* As2Ca2OSr2 (space group No. 35): DFT-PBEsol conduction-band effective mass 0.26 m0
* BaO6PbSn2 (space group No. 25), P = 16 GPa: TPSS theoretical direct gap Eg,dir 3.094 eV
* CuNi (space group No. 65): DFT-PBEsol formation energy per atom 0.06 eV per atom
* Cu2Pt (space group No. 139): DFT-r2SCAN DOS within ~0.2 eV of EF 0.338 states/eV per atom, mean Fermi speed 8.585 10⁵ m/s
* O9Pb3Ti2Zr (space group No. 65): DFT-PBEsol (remark: without LO-TO splitting) top zone-centre optical mode 797 cm⁻¹
* InB3P4 (space group P-43m): revTPSS volume per atom 14.8 Å3/atom
* Al3Cu2Ru (space group No. 42): DFT-PBEsol volume per atom 13.5 Å3/atom
* CGeSi2 (space group No. 115), ε = +2% along [110], all other strain components zero: DFT-PBEsol (remark: doubtful) DOS within ~0.2 eV of EF 0.100 states/eV per atom